Calculated properties

Formula	Space group	Functional	net magnetic moment μ [μB/atom]
GeN2Zn	Pmn2_1	PBE	0.00